| Compound | Space group | Method | Result |
|---|---|---|---|
| Mg3ZrIn4 | I4/mmm | r2SCAN | minimum Mg–In interatomic distance 3.12 Å; minimum Zr–In interatomic distance 3.13 Å |
| Ba2RhPtSn4 | Amm2 | r2SCAN | minimum Rh–Sn interatomic distance 2.74 Å; minimum Pt–Sn interatomic distance 2.78 Å; minimum Ba–Rh interatomic distance 3.44 Å; minimum Ba–Pt interatomic distance 3.46 Å |
| ZrTaNb4 | C2/m | r2SCAN | closest Nb–Nb contact distance 2.74 Å; minimum Ta–Nb interatomic distance 2.90 Å; minimum Zr–Nb interatomic distance 2.97 Å |
| Ca3Ag2Ge4 | C2/m | r2SCAN | closest Ge–Ge contact distance 2.51 Å; minimum Ag–Ge interatomic distance 2.59 Å; minimum Ca–Ge interatomic distance 3.01 Å |
| Sr14Nb6O29 | P1 | r2SCAN | minimum Nb–O interatomic distance 1.81 Å; minimum Sr–O interatomic distance 2.31 Å |
| LaAg6F12 | R-3 | r2SCAN | minimum Ag–F interatomic distance 2.19 Å; minimum La–F interatomic distance 2.32 Å |
| BaOsO5 | Imm2 | r2SCAN | minimum Os–O interatomic distance 1.73 Å; minimum Ba–O interatomic distance 2.63 Å |
| WRh2Pt | I4/mmm | r2SCAN | minimum Rh–Pt interatomic distance 2.73 Å; minimum W–Rh interatomic distance 2.73 Å |